DFT results

crystal; symmetry; case; method; remark; result
OsS2Br12; C2/m; at 1 GPa; HISS; -; largest single-site spin moment (m_max) 1.480 μB
WPd2Cu; Fmmm; -; r²SCAN; -; volume 14.1 Å3/atom
Co3Ni3RuTi; Amm2, No. 38; -; r²SCAN; doubtful; enthalpy of formation -0.01 eV atom⁻¹
4H-Ag; P63/mmc; -; HSE06; -; "N(E) within ~0.2 eV of E_F 0.240 states/eV per atom; mean carrier speed at the Fermi energy 15.78 10⁵ m/s"
Mg3Pb3Se5Te; P3m1; -; PET-OMat-S+D3(BJ) (machine-learned potential); -; volume 32.7 Å3/atom
In5PBi4; I-4, No. 82; at 3 GPa; r²SCAN; -; "lattice constant a 10.16 Å; c 6.458 Å; density 7.176 g cm⁻³; mean nearest-neighbor separation 2.694 Å; Bi-site bond length averaged over the 4 nearest neighbours 2.859 Å"
zinc blende BeS; F-43m, No. 216; +2% biaxial strain in the (001) plane; TPSS; -; average electron effective mass 0.37 m₀
C6H5NSe3; P2_1/m, No. 11; at 1 GPa; rVV10; -; volume 14.1 Å3/atom
VBa2O3H; Immm, No. 71; -; r²SCAN; -; average electron effective mass 2.77 m₀
MoRb2OCl5; I4mm, No. 107; +2% biaxial strain in the (110) plane, other dimensions held; DD-r2SCANH; -; theoretical energy band gap 4.79 eV
Pt10TiTa; Pmmm, No. 47; on the lattice of TaTiIr10; LDA; -; N(E) within ~0.4 eV of E_F 0.717 states/eV per atom
VRu7; Fm-3m; -; HISS; -; theoretical energy band gap 0.00 eV
Ga2CaSb; P4/mmm, No. 123; -; optPBE-vdW; without LO-TO splitting; maximum zone-center phonon frequency (no LO-TO splitting) 189 cm⁻¹
In2SeS; Cm, No. 8; -; r2SCAN+D3(BJ); -; "hole effective mass m_h* harmonically averaged over directions 0.376 m₀; Hill shear modulus 18.37 GPa; Young's modulus (Voigt–Reuss–Hill average) 46.02 GPa; ν (Hill average) 0.252"
PbGe11; C222, No. 21; -; SevenNet-0 (machine-learned potential); -; "Hill shear modulus 10.47 GPa; Young's modulus (Voigt–Reuss–Hill average) 29.03 GPa; ν (Hill average) 0.386; longitudinal wave speed c_L in a polycrystal 3.220 km/s; transverse sound velocity v_t of the polycrystalline aggregate 1.389 km/s; Debye temperature (elastic) 158.4 K"
GaRu3C; Pm-3m, No. 221; on the lattice of Co3GaC; BLYP; -; N(E) within ~0.2 eV of E_F 0.783 states/eV per atom